According to harmonic transition-state theory on rev-vdW-DF2, the surface reaction CH3C(O)CHC(CH2)O(ads) + O(ads) → CH2C(O)CHC(CH2)O(ads) + OH(ads) on Ru(10-11) (remark: this method missed its lab check on barriers) has a log10 of the forward rate constant in s⁻¹ (200 °C, per site at unit coverages) of 3.3, a log10 of the forward rate constant in s⁻¹ (300 °C, per site at unit coverages) of 4.9, a log10 of the forward rate constant in s⁻¹ (400 °C, per site at unit coverages) of 6.1 and a log10 of the backward rate constant in s⁻¹ (300 °C, per site at unit coverages) of 5.8.
At the rev-vdW-DF2//r²SCAN+rVV10 level, the reaction Cl* + H* → HCl(g) (recombinative desorption) at the two atoms of one dimer (Si-Cl and Ge-H) on otherwise Cl-covered Si(001)-2×1 (2.36 nm² cell) (remark: r2SCAN+rVV10 missed its lab check on barriers) shows an activation barrier of 1.88 eV, a reverse barrier (from the adsorbed products) of 0.19 eV and an overall barrier (largest rise from any state to a later one, desorption included) of 2.31 eV.